DFT results

DFT-PBEsol gives the band of the Si-O stretch of O bonded to Hf and Si (mixed with the bend of OH bonded to Hf and Si; Hf-O stretch of O bonded to Hf and Si; one mode per cell) at the reacting site before the step O-HfCl(OH)2* + H2O → O-Hf(OH)3* + HCl (earlier: HfCl4 binds at O-H and loses Cl as HCl, then H2O replaces the grafted group's Cl with OH, releasing HCl (twice)) on Q³ α-cristobalite SiO2(101) surface (4.9 SiOH nm⁻²) (1.6 nm² cell) a mean length of the bonds involved in the stretch of 1.627 angstrom.